DFT results

hydroxylated monoclinic HfO2(001), with 7.6 bridging OH per nm², then modified (OH replaced by Br: 5.7 per nm²), recoil ejection of HfBr from the surface, outward-normal kick to the whole HfBr group incl. shared ligands, 4 Hf-O, 1 Hf-Br and 1 Br-Hf bonds to the surface, Hf 2.67 Å below the highest atom, 1.06 nm² cell, 0 K by r2SCAN molecular dynamics (remark: not checked against measurements; it's so stretched that it may come apart) -> outward kinetic energy left to the HfBr2O once it has escaped (estimated after a recoil of 26.53 eV) 9.78 eV
(0001) surface of β-Si3N4 bearing 6.0 NH2 and 6.0 NH per square nanometer, band of the N-H stretch of weakly hydrogen-bonded NH bonded to Hf and Si (one mode per cell) at the reacting site before the step N-Hf(NH2)(NMe2)2* + NH3 → N-Hf(NH2)2(NMe2)* + HNMe2 (earlier: Hf(NMe2)4 binds at N-H and loses NMe2 as HNMe2, then NH3 replaces the grafted group's NMe2 with NH2, releasing HNMe2), cell area 1.5 nm² by rev-vdW-DF2 -> mean length of the stretching bonds 1.023 Å